LaF3 [R-3c] by r²SCAN+rVV10 → lowest zone-center optical phonon frequency 18 cm^-1, highest zone-centre vibrational frequency including the LO shift 481 cm^-1
hexagonal Ba₂Br₃CaCl₃ [No. 189] by r²SCAN+rVV10 → lowest zone-center optical phonon frequency 54 cm^-1, highest zone-centre vibrational frequency including the LO shift 236 cm^-1, average polar-mode frequency ⟨ω⟩ 91 cm^-1
orthorhombic CuNa₂P [No. 63] by r²SCAN+rVV10 → lowest zone-center optical phonon frequency 109 cm^-1, highest zone-centre vibrational frequency including the LO shift 400 cm^-1
orthorhombic lead titanate [No. 63] by r²SCAN+rVV10 → lowest zone-center optical phonon frequency -100 cm^-1, highest zone-centre vibrational frequency including the LO shift 725 cm^-1
monoclinic AsPPd [No. 5] by r²SCAN+rVV10 → lowest zone-center optical phonon frequency 100 cm^-1, highest zone-centre vibrational frequency including the LO shift 431 cm^-1
monoclinic BaGeP₂S₆ [No. 7] by r²SCAN+rVV10 → lowest zone-center optical phonon frequency 46 cm^-1, highest zone-centre vibrational frequency including the LO shift 644 cm^-1, average polar-mode frequency ⟨ω⟩ 111 cm^-1
orthorhombic CeNa₂Se₃ [No. 65] by r²SCAN+rVV10 → lowest zone-center optical phonon frequency 73 cm^-1, highest zone-centre vibrational frequency including the LO shift 234 cm^-1
orthorhombic BrGeI [No. 62] by r²SCAN+rVV10 → lowest zone-center optical phonon frequency 24 cm^-1, highest zone-centre vibrational frequency including the LO shift 232 cm^-1, average polar-mode frequency ⟨ω⟩ 72 cm^-1
orthorhombic Nb₂Pd [No. 69] by PBEsol → lowest zone-center optical phonon frequency 90 cm^-1, maximum phonon frequency ω_max at the Gamma point (no NAC) 231 cm^-1
1T-HfS2 [P-3m1] by r²SCAN+rVV10 → lowest zone-center optical phonon frequency 158 cm^-1, highest zone-centre vibrational frequency including the LO shift 335 cm^-1, average polar-mode frequency ⟨ω⟩ 159 cm^-1
scheelite-type yttrium orthovanadate by r²SCAN+rVV10 → lowest zone-center optical phonon frequency 154 cm^-1, highest zone-centre vibrational frequency including the LO shift 925 cm^-1, average polar-mode frequency ⟨ω⟩ 224 cm^-1
orthorhombic thallium cadmium chloride [No. 62] by r²SCAN+rVV10 → lowest zone-center optical phonon frequency 26 cm^-1, highest zone-centre vibrational frequency including the LO shift 245 cm^-1, reciprocal effective permittivity for polarons (1/ε∞ − 1/ε0) 0.175